Simulation summary

1. 2H-AuAlO₂, (112̄0) surface plane, 5.9 Å thick film: DFT-PBE mean NN distance 1.864 Å, film thickness t from the outermost nuclear positions 5.245 Å, min. internuclear distance 1.789 Å
2. YFe4Al8 (I4/mmm), neutral Al vacancy (14-fold site), 26-atom cell: DFT-PBE DOS near EF (about ±0.4 eV) 0.637 states/eV per atom, spin polarisation in the vicinity of the Fermi level -32.30 %, cell spin magnetic moment 10.98 Bohr magnetons, largest on-site spin moment 1.578 Bohr magnetons